Simulation summary

When the (1 1 0) facet of zinc-blende SiSn (10.7-Å-thick slab passivated with hydrogen) is calculated with HSE06@PBE, the E_vac − E_CBM is 3.31 eV.
We ran PBEsol on the (1 0 0) facet of rutile tin dioxide (#136) (11.9 Å thick film) and found that its E_vac − E_CBM is 6.53 eV. When SnO2 (P42/mnm) is measured, the electron affinity is 4.5 eV.
When the (11-20) facet of N-phase sodium niobate (8.2 Å thick film) is calculated with LDA, the E_vac − E_CBM is 4.51 eV.
We ran LDA on the (100) surface of orthorhombic CaZrO3 (Pnma) (8.7 Å film) and found that its E_vac − E_CBM is 2.46 eV.